Computed values

| compound | space group | system | method | remark | result | measured |
|---|---|---|---|---|---|---|
| In2PSb | R3m | - | PET-OMat-S (machine-learned potential) | - | lowest zone-centre optic mode frequency (negative when imaginary) 37.55 cm-1 | - |
| Mo2SeS3 | - | 2D sheet, +1.6% biaxial strain in its plane | Stillinger-Weber (force field) | - | lowest zone-centre optic mode frequency (negative when imaginary) 134.5 cm-1 | - |
| SnGeSe4 | - | 2D sheet, +2.4% biaxial strain in its plane | GGA-PBE | - | lowest zone-centre optic mode frequency (negative when imaginary) 64.57 cm-1 | - |
| ZnSnPAs | Pmm2 | -1% uniaxial strain along [010] | GGA-PBE | - | lowest zone-centre optic mode frequency (negative when imaginary) 65.65 cm-1 | - |
| MgMn3F8 | Immm | - | MACE-MPA-0 (machine-learned potential) | - | lowest zone-centre optic mode frequency (negative when imaginary) 84.19 cm-1 | - |
| TiSnS3Se | P3m1 | +2.4% biaxial strain in the (0001) plane, other dimensions held | MACE-MPA-0+D3(BJ) (machine-learned potential) | - | lowest zone-centre optic mode frequency (negative when imaginary) 27.00 cm-1 | - |
| InGaAlSb3 | Imm2 | +1% uniaxial strain along [001] | PET-MAD-S 1.6 (machine-learned potential) | - | lowest zone-centre optic mode frequency (negative when imaginary) 46.94 cm-1 | - |
| KScTi2O6 | Amm2 | - | SevenNet-0 (machine-learned potential) | - | lowest zone-centre optic mode frequency (negative when imaginary) -94.88 cm-1 | - |
| YSc | P-6m2 | - | PET-MAD-S 1.6 (machine-learned potential) | - | lowest zone-centre optic mode frequency (negative when imaginary) 109.4 cm-1 | - |
| Na2AuScF6 | Fm-3m | - | PET-MAD-S 1.6 (machine-learned potential) | - | lowest zone-centre optic mode frequency (negative when imaginary) -145.2 cm-1 | - |
| TaSi3C4 | P3m1 | - | GGA-PBE | - | lowest zone-centre optic mode frequency (negative when imaginary) 86.67 cm-1 | - |
| In4AlP4As | Imm2 | - | MACE-MPA-0 (machine-learned potential) | - | lowest zone-centre optic mode frequency (negative when imaginary) 52.98 cm-1 | - |
| Mg4CaO5 | Immm | - | SevenNet-l3i5+D3(BJ) (machine-learned potential) | - | lowest zone-centre optic mode frequency (negative when imaginary) 137.8 cm-1 | - |
| sulvanite-type Cu3VTe4 | P-43m | - | PBEsol+U | - | lowest zone-centre optic mode frequency (negative when imaginary) 54.52 cm-1 | - |
| BaSr2Zr3O9 | P-3m1 | - | GGA-PBE | - | lowest zone-centre optic mode frequency (negative when imaginary) -124.3 cm-1 | - |
| Sn3Si3P8 | P-6 | - | PET-OMat-S (machine-learned potential) | - | lowest zone-centre optic mode frequency (negative when imaginary) -104.4 cm-1 | - |
| strontium titanium oxide | R3m | +2.25% biaxial strain in the (11-20) plane | GGA-PBE | doubtful: the cells may differ in a second way, such as a distortion that only some of them made, so their differences needn't come from the stated change | lowest zone-centre optic mode frequency (negative when imaginary) 90.72 cm-1; mean clamped-ion dielectric constant 5.562; n∞ (orientational average) 2.358 | unstrained SrTiO3 (cubic perovskite, Pm-3m): refractive index = 2.38 (single crystal, n0); unstrained SrTiO3 (perovskite, Pm-3m): electronic permittivity = 5.2 |
| TaZr2Si3C6 | P3m1 | - | PET-MAD-S 1.6 (machine-learned potential) | - | lowest zone-centre optic mode frequency (negative when imaginary) 37.67 cm-1 | - |
| NbW2 | I4/mmm | - | PET-MAD-S 1.6 (machine-learned potential) | - | lowest zone-centre optic mode frequency (negative when imaginary) 137.9 cm-1 | - |
| cubic zinc(II) selenide | - | +2% uniaxial strain along [111], other dimensions held | GGA-PBEsol | - | lowest zone-centre optic mode frequency (negative when imaginary) 199.6 cm-1 | - |
| Ti2Mo4Co7 | R3m | - | MACE-MPA-0 (machine-learned potential) | - | lowest zone-centre optic mode frequency (negative when imaginary) 77.63 cm-1 | - |
| Sb2Se2Te | R-3m | -2% biaxial strain in the (0001) plane | PBE+D3(BJ) | - | lowest zone-centre optic mode frequency (negative when imaginary) 58.10 cm-1 | - |
| Na8Al3InPb4 | P-6m2 | - | PET-MAD-S 1.6 (machine-learned potential) | - | lowest zone-centre optic mode frequency (negative when imaginary) -43.29 cm-1 | - |
| In2GaN3 | P-3m1 | +0.75% biaxial strain in the (10-10) plane | PET-OMAD-S (machine-learned potential) | - | lowest zone-centre optic mode frequency (negative when imaginary) 84.05 cm-1 | - |
| cubic potassium aluminate | - | - | GGA-PBEsol | - | lowest zone-centre optic mode frequency (negative when imaginary) -178.0 cm-1; mean clamped-ion dielectric constant 2.653; n∞ (orientational average) 1.629; optical anisotropy Δn (ne − no) 0.000 | refractive index = 1.603 (cubic, single crystal, at 589 nm) |
| rhombohedral antimony | R-3m | -2% uniaxial strain along [11-20] | GGA-PBEsol | - | lowest zone-centre optic mode frequency (negative when imaginary) 82.59 cm-1 | - |
| antifluorite Li2S | Fm-3m | - | PET-MAD-S 1.6 (machine-learned potential) | - | lowest zone-centre optic mode frequency (negative when imaginary) 331.8 cm-1 | - |
| SrLiSn | P63/mmc | - | MACE-MPA-0 (machine-learned potential) | - | lowest zone-centre optic mode frequency (negative when imaginary) 34.15 cm-1 | - |
| BN | - | sheet | GGA-PBEsol | - | lowest zone-centre optic mode frequency (negative when imaginary) 806.6 cm-1 | - |
| AlBN2 | P-4m2 | -2.4% biaxial strain in the (001) plane | DFT-LDA | - | lowest zone-centre optic mode frequency (negative when imaginary) 424.5 cm-1; mean clamped-ion dielectric constant 4.790; n∞ (orientational average) 2.188; optical anisotropy Δn (ne − no) 0.041 | - |
| Ag3CuSn4 | P-3m1 | - | r²SCAN | - | lowest zone-centre optic mode frequency (negative when imaginary) 48.25 cm-1 | - |
| GaBP2 | R3m | -1% uniaxial strain along [0001] | GGA-PBEsol | - | lowest zone-centre optic mode frequency (negative when imaginary) 120.7 cm-1 | - |